Calculated properties

| Crystal | Space group | System | Functional | Remark | Result |
|---|---|---|---|---|---|
| BaFe2Si2 | I4/mmm | (100) surface, 8.1 Å film | hybrid DFT (HSE06) | - | density of states within about 0.2 eV of the Fermi level 0.367 states/eV per atom; spin polarisation near the Fermi level 53.51 %; largest spin moment on one atom 2.859 μB |
| Y2FeNiGe4 | Amm2 | (010) surface, 8.2 Å film | DFT-PBEsol | - | density of states within about 0.2 eV of the Fermi level 0.653 states/eV per atom |
| orthorhombic Ga2IrLa5(100) slab | Pbam | film thickness 11.9 Å | hybrid DFT (HSE06) | - | density of states within about 0.2 eV of the Fermi level 0.762 states/eV per atom |
| Au4LaY | - | (101)-oriented slab, approximately 10 Å thick, with Pd on the outermost Au sites | HSEsol+SOC | - | density of states within about 0.2 eV of the Fermi level 0.397 states/eV per atom |
| orthorhombic Au2Nb2Rh(010) slab | Immm | film thickness 8.0 Å | HISS+SOC | - | density of states within about 0.2 eV of the Fermi level 0.613 states/eV per atom |
| hexagonal BaMg3 | P63/mmc | - | hybrid DFT (HSE06) | - | density of states within about 0.2 eV of the Fermi level 0.791 states/eV per atom |
| monoclinic Cd4HgO5(100) slab | C2/m | film thickness 14.4 Å | optPBE-vdW | - | density of states within about 0.2 eV of the Fermi level 0.114 states/eV per atom |
| NiSn6Bi | C2/m | (110) surface, 17.1 Å film | SG4 | - | density of states within about 0.2 eV of the Fermi level 0.462 states/eV per atom |
| tetragonal Sb2SnSr2 | P4/mbm | - | DFT (LDA) | doubtful | density of states within about 0.2 eV of the Fermi level 0.572 states/eV per atom |
| orthorhombic Ge6MoTi2(001) slab | C222 | film thickness 20.1 Å | DFT (r2SCAN) | - | density of states within about 0.2 eV of the Fermi level 0.554 states/eV per atom |
| rhombohedral La5NS4 | R-3m | - | DFT (r2SCAN) | - | density of states within about 0.2 eV of the Fermi level 0.476 states/eV per atom |
| hexagonal SnYbZn(10-10) slab | P63mc | film thickness 11.9 Å | DFT-PBEsol | doubtful | density of states within about 0.2 eV of the Fermi level 2.937 states/eV per atom |
| Mg4Zr5 | I4/mmm | (100) surface, 18.8 Å film | DFT (LDA) | - | density of states within about 0.2 eV of the Fermi level 1.188 states/eV per atom |
| La3Pt4Ge2 | C2/m | (010) surface, 8.6 Å film | vdW-DF2 | - | density of states within about 0.2 eV of the Fermi level 0.782 states/eV per atom |
| tetragonal Ag8Sc(110) slab | I4/mmm | film thickness 18.3 Å | r2SCAN+SOC | - | density of states within about 0.2 eV of the Fermi level 0.462 states/eV per atom |
| tetragonal MoNbTiZn(110) slab | P4mm | film thickness 4.6 Å | DFT-PBEsol | - | density of states within about 0.2 eV of the Fermi level 1.118 states/eV per atom |